DFT results

crystal, symmetry, case, functional, surface energy [J/m2]
Ga4SrY, I-4m2, "(100) surface, thickness t = 8.4 Å", GGA-PBEsol, 1.07